the indium gallium antimonide InGa₆Sb₇ [I-4m2] was studied in PET-MAD-S 1.6 (machine-learned potential) (remark: without LO-TO splitting), where its highest optical phonon frequency at Γ equals 225 cm^-1.
Within GAM, delta-AuSn [P63/mmc] (-1% uniaxial strain along [0001]) (remark: without LO-TO splitting) is found to have a highest optical phonon frequency at Γ of 129 cm^-1.